Computed values

r2SCAN+rVV10 predicts that RbSrZnCl5 (space group C2/c) has a quadrupole coupling size (Sr) of 52.2 MHz, a highest NQR line (Sr) of 8.67 MHz, a field gradient Vzz (Zn) of 1.20 ×10²¹ V/m², a field gradient's asymmetry (Zn) of 0.88, a quadrupole coupling size (Zn) of 3.53 MHz and a highest NQR line (Zn) of 0.950 MHz. r2SCAN gives tetragonal AgGa$_4$La$_2$Ni$_3$ (space group P$\bar{4}$m2, No. 115) a reflectance (450 nm) of 49 %, a reflectance (550 nm) of 55 %, a reflectance (633 nm) of 60 % and a reflectance (650 nm) of 61 %.